Calculated properties

1. indium gallium selenide InGa5Se6 (Cm): HSE06+D3(BJ) energy of formation -0.6 eV/atom
2. RbKCd2As2 (P4mm): DFT-PBEsol energy of formation -0.4 eV/atom